Within rev-vdW-DF2, Rh(cyclo[CH2CH2CHCHCH2CHCHCH]) adsorbed on Rh(211) is found to have a shortest bond from adsorbate Rh to surface Rh of 2.59 Å, a shortest bond from adsorbate C to surface Rh of 2.15 Å, a shortest bond from adsorbate H to surface Rh of 1.87 Å, a longest C-C bond length within the adsorbate of 1.53 Å, a longest Rh-C bond length within the adsorbate of 2.19 Å and a C-H bond length within the adsorbate of 1.17 Å.